Calculated properties

GGA-PBE gives Zr3Si3N8 in R-3m a density of states within about 0.4 eV of the Fermi level of 0.087 states/eV per atom.
GGA-PBEsol predicts that VHfO4 in P21 (+3% biaxial strain parallel to (010)) has a density of states within about 0.4 eV of the Fermi level of 0.387 states/eV per atom, a spin polarisation near the Fermi level of 96.93 % and a largest spin moment on one atom of 0.994 μB.
PBE+D3(BJ) gives W2NbTaS4Se4 in P-6m2 a density of states within about 0.4 eV of the Fermi level of 0.401 states/eV per atom.
LAK predicts that Mo2WN3 in C2/m has a density of states within about 0.4 eV of the Fermi level of 0.457 states/eV per atom.